With r2SCAN+rVV10 shifted to the HSE06 gap, we obtain for K2LiMgCl5 (space group Cmc21) a na(589 nm) of 1.65, an index of refraction for b-polarized light (589 nm) of 1.65 and a c-axis refractive index at 589 nm of 1.64.